Computed values

| formula | symmetry | system | theory | calculated band gap [eV] |
|---|---|---|---|---|
| ZnxPd1−xS (x = 0.933) | F-43m, #216 | random solid solution | hybrid DFT (HSE06) | 1.08 |
| Ca4Bi1.467P0.533O | I4/mmm, #139 | random solid solution | hybrid DFT (HSE06) | 1.57 |